| compound | symmetry | theory | result |
|---|---|---|---|
| NaLi2GdBi2 | P-3m1, #164 | DFT (r2SCAN) | Li–Bi nearest-neighbor distance 2.83 Å; Na–Li nearest-neighbor distance 3.00 Å; Gd–Bi nearest-neighbor distance 3.28 Å |
| La5BiSb4 | Immm, #71 | r2SCAN+rVV10 | La–Sb nearest-neighbor distance 3.26 Å; La–Bi nearest-neighbor distance 3.27 Å |
| Nb2Co3Pt4 | C2/m, #12 | DFT (r2SCAN) | minimum Co–Co interatomic distance 2.49 Å; Co–Pt nearest-neighbor distance 2.62 Å; Nb–Co nearest-neighbor distance 2.68 Å |
| Hf2ZrSb | Cmcm, #63 | DFT (r2SCAN) | Hf–Sb nearest-neighbor distance 2.89 Å; Zr–Sb nearest-neighbor distance 2.97 Å |
| MgNb2C | P63/mmc, #194 | DFT (r2SCAN) | Nb–C nearest-neighbor distance 2.18 Å; Mg–Nb nearest-neighbor distance 3.12 Å |
| Sc3ZrAg2 | P4/mmm, #123 | DFT (r2SCAN) | Sc–Ag nearest-neighbor distance 2.95 Å; Sc–Zr nearest-neighbor distance 3.20 Å |
| Ba2AcPaN4 | P2/m, #10 | DFT (r2SCAN) | Pa–N nearest-neighbor distance 2.23 Å; Ac–N nearest-neighbor distance 2.66 Å; Ba–N nearest-neighbor distance 2.84 Å |
| SrCu9Si2 | I41/amd, #141 | DFT (r2SCAN) | Cu–Si nearest-neighbor distance 2.38 Å; Sr–Cu nearest-neighbor distance 3.18 Å |
| Pt7ZnGe2 | I4/mmm, #139 | DFT (r2SCAN) | Pt–Ge nearest-neighbor distance 2.50 Å; minimum Pt–Pt interatomic distance 2.78 Å; Pt–Zn nearest-neighbor distance 2.78 Å |
| KPbMnCl6 | C2/c, #15 | r2SCAN+U+rVV10 | Mn–Cl nearest-neighbor distance 2.31 Å; Pb–Cl nearest-neighbor distance 2.73 Å; K–Cl nearest-neighbor distance 3.02 Å |
| Na2YbNb2O7 | Imm2 | DFT (r2SCAN) | Nb–O nearest-neighbor distance 1.87 Å; Na–O nearest-neighbor distance 2.20 Å; Yb–O nearest-neighbor distance 2.42 Å |
| Pd7GeP2 | I4/mmm | DFT (r2SCAN) | Pd–P nearest-neighbor distance 2.38 Å; Pd–Ge nearest-neighbor distance 2.78 Å |
| KSr3Cu4Cl12 | R32, #155 | r2SCAN+U+rVV10 | Cu–Cl nearest-neighbor distance 2.19 Å; Sr–Cl nearest-neighbor distance 2.83 Å; K–Cl nearest-neighbor distance 3.21 Å |
| Mn10Ge3Si3 | P-62m | DFT (r2SCAN) | minimum Mn–Mn interatomic distance 2.41 Å; Mn–Si nearest-neighbor distance 2.45 Å; Mn–Ge nearest-neighbor distance 2.46 Å |
| Nb3Ge2 | P4/mbm, #127 | DFT (r2SCAN) | minimum Ge–Ge interatomic distance 2.57 Å; Nb–Ge nearest-neighbor distance 2.62 Å |
| Ce6US12 | R-3 | r2SCAN+rVV10 | U–S nearest-neighbor distance 2.61 Å; Ce–S nearest-neighbor distance 2.77 Å |
| NaTlPu2Cl8 | P2/m, #10 | r2SCAN+U | Pu–Cl nearest-neighbor distance 2.67 Å; Na–Cl nearest-neighbor distance 2.78 Å; Tl–Cl nearest-neighbor distance 3.09 Å |
| SnSiTe3 | P-31m, #162 | r2SCAN+rVV10 | minimum Si–Si interatomic distance 2.33 Å; Si–Te nearest-neighbor distance 2.51 Å; Sn–Te nearest-neighbor distance 3.08 Å |
| Li3Nd2PmSe6 | C2/m, #12 | DFT (r2SCAN) | Li–Se nearest-neighbor distance 2.88 Å; Pm–Se nearest-neighbor distance 2.94 Å; Nd–Se nearest-neighbor distance 2.95 Å |
| Sr15Pd5O24 | R32, #155 | DFT (r2SCAN) | Pd–O nearest-neighbor distance 2.02 Å; Sr–O nearest-neighbor distance 2.44 Å |
| CaBe2Ge2-type YIr2Si2 | - | DFT (r2SCAN) | Ir–Si nearest-neighbor distance 2.36 Å; Y–Ir nearest-neighbor distance 3.12 Å |
| Ba3Pd3Zn | C2/m, #12 | DFT (r2SCAN) | Pd–Zn nearest-neighbor distance 2.62 Å; minimum Pd–Pd interatomic distance 2.86 Å; Ba–Pd nearest-neighbor distance 3.19 Å |
| Ir2Zn2B | Cmcm, #63 | DFT (r2SCAN) | Ir–B nearest-neighbor distance 2.13 Å; Ir–Zn nearest-neighbor distance 2.57 Å; minimum Zn–Zn interatomic distance 2.64 Å |
| Cs2ReCl5F | I4mm, #107 | r2SCAN+rVV10 | Re–F nearest-neighbor distance 1.95 Å; Re–Cl nearest-neighbor distance 2.37 Å; Cs–Cl nearest-neighbor distance 3.54 Å |
| Ba4Se | Pm-3m, #221 | r2SCAN+rVV10 | Ba–Se nearest-neighbor distance 3.26 Å; minimum Ba–Ba interatomic distance 4.61 Å |
| Cu3SbSe4 | P-43m, #215 | DFT (r2SCAN) | Cu–Se nearest-neighbor distance 2.40 Å; Sb–Se nearest-neighbor distance 2.62 Å |
| MnPt2Sn4 | R-3m, #166 | DFT (r2SCAN) | Mn–Pt nearest-neighbor distance 2.65 Å; Pt–Sn nearest-neighbor distance 2.71 Å |
| CsNpSeS | P-3m1, #164 | r2SCAN+rVV10 | Np–S nearest-neighbor distance 2.86 Å; Np–Se nearest-neighbor distance 2.94 Å; Cs–S nearest-neighbor distance 3.51 Å |
| Na5V3Cl12 | P-62m, #189 | r2SCAN+U | V–Cl nearest-neighbor distance 2.45 Å; Na–Cl nearest-neighbor distance 2.82 Å |
| Au2Zn | P63/mmc, #194 | DFT (r2SCAN) | Au–Zn nearest-neighbor distance 2.59 Å; minimum Au–Au interatomic distance 2.82 Å |
| SrY2In2 | P4/mbm, #127 | DFT (r2SCAN) | minimum In–In interatomic distance 3.04 Å; Y–In nearest-neighbor distance 3.24 Å; Sr–In nearest-neighbor distance 3.49 Å |
| C12H14Cl8N2Sb2 | P-1 | r2SCAN+rVV10 | H–C nearest-neighbor distance 1.08 Å; N–C nearest-neighbor distance 1.34 Å; minimum C–C interatomic distance 1.37 Å; Sb–Cl nearest-neighbor distance 2.42 Å; H–Cl nearest-neighbor distance 2.49 Å |